Simulation summary

zinc-blende GaSb (space group F-43m), +1.5% biaxial strain in the (110) plane, other dimensions held | DFT-PBEsol | frequency of the lowest Γ-point optical mode (negative values denote imaginary frequencies) 217.0 cm⁻¹
ZnSiSe3 (space group R3c) | DFT-PBE | frequency of the lowest Γ-point optical mode (negative values denote imaginary frequencies) 59.88 cm⁻¹